Calculated properties

formula; case; functional; remark; result
gas-phase DI process e⁻ + Ru(CO)4(N2) → 2e⁻ + Ru(CO)3(N2)⁺ + CO; -; ωB97M-V//ωB97X-D3(BJ); "not checked against measurements; far from the other functionals"; thermodynamic energy threshold E_thr at 0 K 8.12 eV
hydroxylated monoclinic HfO2(-111), with 2.3 terminal OH and 2.3 bridging OH per nm²; "reaction O-H* + O-MoO2Cl* → (O)2MoO2* + HCl (later ligand exchange; following O-H* + MoO2Cl2 → O-MoO2Cl* + HCl; the grafted Mo is bonded to two O of the surface), 1.31 nm² cell"; transition-state theory on RPBE//r2SCAN+rVV10; "r2SCAN+rVV10 missed its lab check on barriers; a higher saddle may lie on the way; a lower path may exist; the saddle may be that of another motion"; "log k (base 10, s⁻¹), 100 °C -27.0; log k (base 10, s⁻¹), 200 °C -18.4; log k (base 10, s⁻¹), 300 °C -12.7; log k (base 10, s⁻¹), 400 °C -8.7"
adlayer of Me-amd on Ru/Si-terminated CsCl-type RuSi(110); 1.7 nm² cell, Me-amd: N,N'-dimethylacetamidinate; rev-vdW-DF2; "not checked against measurements; a forced packing, past saturation"; "adlayer energy of formation normalized per adsorbate, 4.1 adsorbates per nm², reference gases CH4, NH3 and H2 3.91 eV; adlayer energy of formation normalized per adsorbate, 4.7 adsorbates per nm², reference gases CH4, NH3 and H2 4.67 eV"
gas-phase reaction Ga(OMe)3 + H2S → Ga(OMe)2(SH) + MeOH; -; ωB97M-V//PBE0-D3(BJ); not checked against measurements; "molar enthalpy of reaction, Δ_rH_m, at 298 K -37.7 kJ mol⁻¹; free energy change ΔG for the reaction at 298 K, 1 bar -42 kJ mol⁻¹; free energy change ΔG for the reaction at 500 K, 1 bar -46 kJ mol⁻¹; free energy change ΔG for the reaction at 700 K, 1 bar -51 kJ mol⁻¹"
adsorbed H atom on the Al-terminated RuAl(100) surface precovered with 14.9 F atoms/nm²; cell cross-section 1.07 nm^2; rev-vdW-DF2; the surface itself rearranges; nearest surface Ru distance from adsorbate H 1.80 angstrom
reaction Ti(cyclo[CCHCHCHCH])(CH3)2(Cp)* → Ti(CH3)2(Cp)* + cyclo[CCHCHCHCH]* on Si-terminated C54-TiSi2(111); -; harmonic transition-state theory on optB88-vdW//rev-vdW-DF2; "the same calculation in rev-vdW-DF2 missed its lab check on barriers; the path may rise further; only an estimate, as no saddle converged"; "log10 of the rate constant of the forward reaction in s⁻¹ at 200 °C 3.7; log10 of the rate constant of the forward reaction in s⁻¹ at 300 °C 5.3; log10 of the rate constant of the forward reaction in s⁻¹ at 400 °C 6.4"
cyclo[CCCCH(O)CH]* on Ru(10-15); -; optB88-vdW//rev-vdW-DF2; the same calculation in rev-vdW-DF2 missed its lab check; formation energy referenced to gas-phase H2O, CH4 and H2 5.85 eV
amorphous Al2O3 with 7.2 OH per nm²; reaction OH* + CF3COOH → O2CCF3* + H2O, 1.11 nm² cell; r2SCAN+rVV10; "one patch of a glass that a learned potential made; the slab has a lower form"; product-state length of the newly formed Al–O bond 1.84 angstrom